Simulation summary

DFT (r2SCAN) predicts that the (100) face of Sn<sub>4</sub>PtPdCa<sub>2</sub> (space group Amm2) (top layer Sn, then CaPd) has an electron work function of 4.19 eV.
DFT (r2SCAN) gives the (001) face of ε-Ti<sub>2</sub>N (top layer Ti<sub>2</sub>N, then Ti<sub>2</sub>N) an electron work function of 3.14 eV.
DFT (r2SCAN) predicts that the (100) surface of NiRhAs (space group P4/nmm) (ending in NiRhAs over NiRhAs) has an electron work function of 4.88 eV.
DFT (r2SCAN) gives the (001) surface of Sc5S7 (space group C2/m) (ending in Sc over S) an electron work function of 4.10 eV.